Computed values

crystal	symmetry	case	functional	conduction-band effective mass [m_0]
SnGe3Si2N8	Pm, No. 6	uniaxial strain ∥ [100]: +2.4%, transverse dimensions constant	PBEsol	0.29